DFT results

WC run on MoW2Nb in Fm-3m, Ta dopant on a Nb site (Ta_Nb), 6.25% Ta-doped finished: density of states within about 0.4 eV of the Fermi energy = 0.541 states/eV per atom
r2SCAN run on Al2WTi4C3 in R3m, neutral Ti vacancy (V_Ti) (site 3 of 4), 40 atoms per supercell finished: density of states within about 0.4 eV of the Fermi energy = 0.453 states/eV per atom
r2SCAN run on NiGa5 in I4/mcm, Co substituting for Ni, 1 in 4 (remark: doubtful) finished: density of states within about 0.4 eV of the Fermi energy = 0.293 states/eV per atom
LDA run on PtZn3 in Pm-3m finished: density of states within about 0.4 eV of the Fermi energy = 0.299 states/eV per atom
LDA run on InZr3N2 in P6_3/mmc, P dopant on a N site (P_N), 1 of 12 replaced finished: density of states within about 0.4 eV of the Fermi energy = 0.471 states/eV per atom
GAM run on V16ON in Cmmm finished: density of states within about 0.4 eV of the Fermi energy = 1.048 states/eV per atom, energy of mixing ΔE_mix (reference states: V8O and V8N, both in space group P42/mnm) = -0.356 meV/atom
r2SCAN run on Ag16Ca6N in Im-3m, neutral Ag vacancy (V_Ag) (12-fold site), 46 atoms per supercell finished: density of states within about 0.4 eV of the Fermi energy = 0.361 states/eV per atom
PBEsol run on Sn3Ge2 in Cm finished: density of states within about 0.4 eV of the Fermi energy = 0.446 states/eV per atom
r2SCAN run on Au4NiMg2 in I4/mmm, Li dopant on a Ni site (Li_Ni), 1 of 4 replaced finished: density of states within about 0.4 eV of the Fermi energy = 0.320 states/eV per atom
PBEsol run on In3B3P5As in P3m1 finished: density of states within about 0.4 eV of the Fermi energy = 0.154 states/eV per atom
r2SCAN+SOC run on La2Pt3AgSi4 in P-4m2, neutral Si vacancy (site 2 of 3), 40-atom cell finished: density of states within about 0.4 eV of the Fermi energy = 0.452 states/eV per atom
HSE03 run on La8Ge5Sn in I-4 finished: density of states within about 0.4 eV of the Fermi energy = 0.366 states/eV per atom